DFT results

Fe2CoMn (No. 123) by rSCAN -> average DOS within approximately ±0.2 eV of the Fermi level 0.492 states/eV per atom, ⟨v_F⟩ 2.693 10⁵ m/s, electron spin polarization in an energy window around E_F 63.24 %, maximum site-projected spin moment 2.757 μ_B
SnHf2O (No. 43) by vdW-DF2 -> average DOS within approximately ±0.2 eV of the Fermi level 0.292 states/eV per atom
Co2Mn4SiGe (No. 115) by PBEsol -> average DOS within approximately ±0.2 eV of the Fermi level 0.779 states/eV per atom, electron spin polarization in an energy window around E_F 98.01 %, maximum site-projected spin moment 2.679 μ_B
BiTe (Fm-3m), +0.75% biaxial strain in the (001) plane by PBEsol+SOC -> average DOS within approximately ±0.2 eV of the Fermi level 0.567 states/eV per atom, ⟨v_F⟩ 10.43 10⁵ m/s
InPt6Pd2 (No. 44), +2.25% (100) biaxial strain, out-of-plane dimension fixed by r2SCAN+SOC -> average DOS within approximately ±0.2 eV of the Fermi level 1.013 states/eV per atom
Zn4PbSSe4 (No. 160) by PBEsol -> average DOS within approximately ±0.2 eV of the Fermi level 0.124 states/eV per atom
AlV2B2 (No. 65), using the Mn2AlB2 cell parameters by LDA -> average DOS within approximately ±0.2 eV of the Fermi level 0.917 states/eV per atom, electron spin polarization in an energy window around E_F -0.03 %, maximum site-projected spin moment 0.091 μ_B
Ta5HfSi4 (No. 83) by r²SCAN -> average DOS within approximately ±0.2 eV of the Fermi level 0.472 states/eV per atom